[DFT-PBEsol] AsBa₂PY₂ (space group Imma, #74), cell parameters taken from Ba₂Sc₂AsP: lowest optical phonon at the zone centre (negative if imaginary) = -80.02 cm⁻¹
[DFT-PBEsol] BeHgS₄Zn₂ (space group R3m, #160), +0.75% strain applied along the [1-100] axis: lowest optical phonon at the zone centre (negative if imaginary) = 29.05 cm⁻¹
[PET-MAD-S 1.6 (machine-learned potential)] MoVAl6 (space group P4/mmm): lowest optical phonon at the zone centre (negative if imaginary) = 148.8 cm⁻¹
[DFT (LDA)] FNa₂SbSr (space group P4/mmm, #123): lowest optical phonon at the zone centre (negative if imaginary) = 78.61 cm⁻¹
[DFT-r2SCAN] F₈Na₆Sr (space group R-3, #148), cell parameters taken from SrAg₆F₈: lowest optical phonon at the zone centre (negative if imaginary) = 68.98 cm⁻¹, mean electronic relative permittivity = 1.819, long-wavelength refractive index (mean over directions) = 1.349, birefringence (extraordinary less ordinary index) = 0.010
[SevenNet-l3i5 (machine-learned potential)] BeMg3Se2Te2 (space group Pmm2): lowest optical phonon at the zone centre (negative if imaginary) = 45.46 cm⁻¹
[r2SCAN+D3(BJ)] O₃ScY (space group P2₁/m, #11): lowest optical phonon at the zone centre (negative if imaginary) = -142.4 cm⁻¹, mean electronic relative permittivity = 3.994, long-wavelength refractive index (mean over directions) = 1.998
[DFT-r2SCAN] AcK₂ScSe₄ (space group P2/m, #10), cell parameters taken from K₂AcYSe₄: lowest optical phonon at the zone centre (negative if imaginary) = 55.46 cm⁻¹, mean electronic relative permittivity = 5.056, long-wavelength refractive index (mean over directions) = 2.248
[DFT-PBEsol] Cl₆RbRe (space group R-3, #148): lowest optical phonon at the zone centre (negative if imaginary) = 40.79 cm⁻¹
[DFT-r2SCAN] In₂MgO₆Sn (space group R3, #146): lowest optical phonon at the zone centre (negative if imaginary) = 139.2 cm⁻¹, mean electronic relative permittivity = 4.016, long-wavelength refractive index (mean over directions) = 2.004, birefringence (extraordinary less ordinary index) = -0.050
[EAM (force field)] Ni₂Ta₃ (space group I4/mmm, #139): lowest optical phonon at the zone centre (negative if imaginary) = 84.09 cm⁻¹
[DFT-PBEsol] AlFrTe₂ (space group P6₃/mmc, #194): lowest optical phonon at the zone centre (negative if imaginary) = 28.51 cm⁻¹
[DFT-PBEsol] BaRh2P2 (space group I4/mmm): lowest optical phonon at the zone centre (negative if imaginary) = 83.63 cm⁻¹
[DFT-r2SCAN] A15 Nb₃Rh, +1% (111) biaxial strain: lowest optical phonon at the zone centre (negative if imaginary) = 106.1 cm⁻¹
[MACE-MPA-0 (machine-learned potential)] CSi₅ (space group P3m1, #156), +0.8% (0001) biaxial strain: lowest optical phonon at the zone centre (negative if imaginary) = 97.60 cm⁻¹
[DFT-PBEsol] Co₃Se₄V (space group P-43m, #215): lowest optical phonon at the zone centre (negative if imaginary) = 84.89 cm⁻¹
[DFT-PBEsol] CaAgPO4 (space group I-4): lowest optical phonon at the zone centre (negative if imaginary) = 64.30 cm⁻¹, mean electronic relative permittivity = 2.854, long-wavelength refractive index (mean over directions) = 1.690, birefringence (extraordinary less ordinary index) = -0.015
[HISS] Cd₂SSe₄Zn₃ (space group R3m, #160): lowest optical phonon at the zone centre (negative if imaginary) = 30.94 cm⁻¹
[DFT-HSE06] Fe₂GeSi (space group P4/mmm, #123): lowest optical phonon at the zone centre (negative if imaginary) = 198.4 cm⁻¹
[PET-OMat-S (machine-learned potential)] Ni₆SnTa (space group P4/mmm, #123), -1% (110) biaxial strain: lowest optical phonon at the zone centre (negative if imaginary) = 114.2 cm⁻¹
[rVV10] PbCdS2 (space group P3m1): lowest optical phonon at the zone centre (negative if imaginary) = 17.62 cm⁻¹
[DFT-PBEsol] Mo₅Ta (space group Cmmm, #65), under 5 GPa: lowest optical phonon at the zone centre (negative if imaginary) = 166.6 cm⁻¹
[DFT-r2SCAN] AgCa₁₀Cu (space group I4/mmm, #139): lowest optical phonon at the zone centre (negative if imaginary) = 51.36 cm⁻¹
[MACE-MPA-0 (machine-learned potential)] MgZn₈ (space group I4/mmm, #139): lowest optical phonon at the zone centre (negative if imaginary) = 53.73 cm⁻¹
[PET-OMat-S (machine-learned potential)] HfS₄Sn (space group I-4, #82): lowest optical phonon at the zone centre (negative if imaginary) = 64.14 cm⁻¹, mean lattice thermal conductivity at 300 K = 1.479 W/(m K), lattice thermal conductivity across the c axis at 300 K = 1.359 W/(m K), lattice thermal conductivity along the c axis at 300 K = 1.718 W/(m K), mean lattice thermal conductivity at 300 K with a single isotope of each element = 1.483 W/(m K)
[PET-OMat-S (machine-learned potential)] A15 IrV₃: lowest optical phonon at the zone centre (negative if imaginary) = 131.8 cm⁻¹
[PET-OMat-S (machine-learned potential)] CsLi₂NaTe₂ (space group P4mm, #99): lowest optical phonon at the zone centre (negative if imaginary) = 49.50 cm⁻¹
[DFT-HSE06] AlGaS₂Se (space group Cm, #8), biaxially strained by +1% in the (100) plane, cell otherwise fixed: lowest optical phonon at the zone centre (negative if imaginary) = 89.56 cm⁻¹
[HSE06+D3] NO₂ (space group Im-3, #204), under 4 GPa: lowest optical phonon at the zone centre (negative if imaginary) = 84.14 cm⁻¹
[PBEsol+D3(BJ)] Al₂CaS₄ (space group R-3m, #166), sheared by +1.5% between the [1-100] and [0001] axes: lowest optical phonon at the zone centre (negative if imaginary) = 44.51 cm⁻¹
[DFT-PBEsol] LaYCu2O2Te2 (space group P4mm): lowest optical phonon at the zone centre (negative if imaginary) = 42.26 cm⁻¹
[DFT-PBEsol] MoGaSb (space group I4mm): lowest optical phonon at the zone centre (negative if imaginary) = 168.4 cm⁻¹